{"compound": "Si: silicon with 1 B added and 4 Si removed, in charge state −2, structure fa9555", "method": "PBEsol", "energy change from the start [eV]": -0.25}